Calculated properties

PET-MAD-S 1.6 (machine-learned potential) run on BiCu2Ba2S5 (C2/m) finished: cell volume per atom = 23.7 Å3/atom
OFR2 run on BaCu2O3 (P2/m) finished: cell volume per atom = 14.6 Å3/atom